DFT results

compound; symmetry; system; experimental value; method; remark; enthalpy of formation [eV per atom]
Zn₄Hg₃CdSe₈; R3m; -; -; MACE-MPA-0 (machine-learned potential); -; -0.49
TaScGe₄; F222; -; -; DFT-LDA; doubtful: it includes the strain energy of another functional's geometry; -0.42
Ta₂O₅; Pmmn; -; Ta2O5 (phase not stated): formation enthalpy = -2047 kJ/mol (298 K); DFT-LDA; doubtful: it includes the strain energy of another functional's geometry; -3.14
Ga4Al2AsN3P2; C2; -; -; PBEsol+D3(BJ); doubtful: it includes the strain energy of another functional's geometry; -0.45
Ge₅SiP₆; Cm; free-standing 2D crystal, layer count 1; -; PBE+D3(BJ); -; 0.05
PtIrSi₂; P2₁/m; -; -; DFT-LDA; doubtful: it includes the strain energy of another functional's geometry; -0.79
FeB-type LaSi; Pnma; -; formation enthalpy = -130 kJ/mol, or -0.65 eV/atom (298 K); GGA-PBEsol; -; -0.78
VS₂; P3̄m1; -; -; SevenNet-l3i5 (machine-learned potential); doubtful: it includes the strain energy of another functional's geometry; -0.82
TiSnSSe3; Cm; sheet, 1 layer; -; DFT-LDA; -; -0.72
SnZrS₂Se₂; Pm; -; -; r²SCAN+rVV10; doubtful: it includes the strain energy of another functional's geometry; -1.05
VScC₂; R3̄m; -; -; PET-OMat-S (machine-learned potential); -; -0.48
ordered AlAs₀.₇₅P₀.₂₅; Pm; -; -; GGA-PBE; -; -0.25